Simulation summary

1. Ti5Ga4 [P6_3/mcm, hexagonal]: r²SCAN density 5.98 g/cm³, energy above competing phases 18 meV/atom, cohesive energy 4.36 eV/atom, states at Fermi level 0.84 per eV per atom
2. KCaF3 [Pnma, orthorhombic]: PBE density 2.62 g/cm³, energy above competing phases -18 meV/atom, cohesive energy 4.71 eV/atom [experiment: KCaF3 (Pnma): density 2.67 g/cm³ (single crystal, laser host, lightly Yb-doped)]
3. Co3Be2Si [P-3m1]: r²SCAN density 6.80 g/cm³, energy above competing phases -17 meV/atom, cohesive energy 4.84 eV/atom, states at Fermi level 0.24 per eV per atom
4. CdB2S4 [I-4, tetragonal]: PBE density 3.58 g/cm³, energy above competing phases 61 meV/atom, cohesive energy 4.07 eV/atom
5. SrLaNi2As2 [P63/mmc]: r²SCAN density 6.48 g/cm³, energy above competing phases 21 meV/atom, cohesive energy 4.50 eV/atom, states at Fermi level 0.33 per eV per atom
6. Pb2V5O8(PO4)3 [P1, triclinic]: r²SCAN+U density 4.85 g/cm³, energy above competing phases 29 meV/atom
7. AgBiOI2 [P2_1/m, monoclinic]: PBEsol density 7.55 g/cm³
8. Ti6Co8Ge3Si3 [P3m1, trigonal]: r²SCAN density 6.66 g/cm³, energy above competing phases 48 meV/atom, cohesive energy 5.18 eV/atom